DFT results

Compound, Space group, System, Theory, Remark, Result
LiAgF2, "Cm, monoclinic", -0.8% uniaxial strain along [100], PET-MAD-S 1.6 (machine-learned potential), -, volume 11.6 Å³ per atom
Ge2Sn3S5Se5, "P3m1, trigonal", -, DFT (LDA), doubtful: it relaxed to a cell whose proportions differ from the given one's by over 8%, calculated band gap 0.00 eV